{"formula": "cubic CdTe", "case": "Te vacancy neighboring In substituting for Cd, charge -1", "xc": "DFT (r2SCAN)", "remark": "the vacancy's electrons may be shared out unevenly", "Bader charge of Cd (mean over 2 atoms 2.8 Å from the defect's centre) [e]": 0.37, "Bader charge of Te (one atom 3.7 Å from the defect's centre) [e]": -0.63, "Bader charge of Cd (one atom 3.7 Å from the defect's centre) [e]": 0.57, "Bader charge of Te (mean over 2 atoms 3.8 Å from the defect's centre) [e]": -0.63, "Bader charge of Te (mean over 2 atoms 4.4 Å from the defect's centre) [e]": -0.61, "Bader charge of Te (mean over 2 atoms 4.8 Å from the defect's centre) [e]": -0.61}